Computed values

| compound | space group | functional | result |
|---|---|---|---|
| GaSn2Sb | Pmm2 | r²SCAN+rVV10 | volume 32 Å³ per atom |
| Mg2ZnTe3 | Cmc21 | r²SCAN | calculated E_gap 2.7 eV |
| Ba2WPN5 | R3m | r²SCAN | volume 17 Å³ per atom |
| (015)-oriented Na₃AgCd₂Bi₂O surface | No. 71 | r²SCAN | E_vac − EF 3.5 eV |